DFT results

ZnMnTi2O6 (space group R3), (11-26) surface by r2SCAN+U -> surface energy 1.36 J/m²
Au2 Cd1 S4 Sn1 (space group #12) by DFT-HSE06 -> theoretical least direct gap 1.26 eV